{"formula": "Ta2AsP", "sg": "Imm2", "case": "(100) surface, 6.7 Å film", "xc": "PBEsol", "surface energy γ [J/m^2]": 2.67}
{"formula": "Cd4ZnS3Se2", "sg": "Imm2", "case": "(1 0 0)-oriented surface, 6.2 Å thick", "xc": "r2SCAN", "remark": "doubtful: it includes the strain energy of another functional's geometry", "surface energy γ [J/m^2]": 0.43}
{"formula": "HfVSi4", "sg": "Amm2", "case": "(010) surface, 7.1 Å film", "xc": "PBE", "surface energy γ [J/m^2]": 1.61}
{"formula": "ordered In0.75Ga0.25P", "sg": "Cm", "case": "(0 1 0)-oriented surface, 4.1 Å thick", "xc": "r²SCAN+rVV10", "remark": "doubtful: it includes the strain energy of another functional's geometry", "surface energy γ [J/m^2]": 0.70}
{"formula": "NbAl12", "sg": "Im-3", "case": "(0 0 1)-oriented surface, 3.8 Å thick", "xc": "PBEsol", "surface energy γ [J/m^2]": 1.31}
{"formula": "VReB4", "sg": "P-6m2", "case": "(11-20)-oriented surface, 7.1 Å thick", "xc": "PBEsol", "surface energy γ [J/m^2]": 3.66}
{"formula": "Pt2Ni", "sg": "P-3m1", "case": "(0001)-oriented surface, 6.5 Å thick", "xc": "EAM (force field)", "surface energy γ [J/m^2]": 2.44}
{"formula": "ZrSiC2", "sg": "P63mc", "case": "(10-10) surface, 5.7 Å film", "xc": "r2SCAN", "surface energy γ [J/m^2]": 1.43}
{"formula": "TaW2", "sg": "Fmmm", "case": "(1 0 0)-oriented surface, 8.0 Å thick", "xc": "PET-OMAD-S (machine-learned potential)", "surface energy γ [J/m^2]": 3.85}
{"formula": "B27 TiSi", "case": "(0 1 0)-oriented surface, 7.3 Å thick", "xc": "LDA", "remark": "doubtful: it includes the strain energy of another functional's geometry", "surface energy γ [J/m^2]": 2.34}
{"formula": "TlAlPAs", "sg": "P3m1", "case": "(11-20)-oriented surface, 4.1 Å thick", "xc": "PET-OMat-S+D3(BJ) (machine-learned potential)", "surface energy γ [J/m^2]": 0.55}
{"formula": "Ag2GeO3", "sg": "Pmmn", "case": "(1 0 0)-oriented surface, 6.1 Å thick", "xc": "PBEsol", "surface energy γ [J/m^2]": 0.62}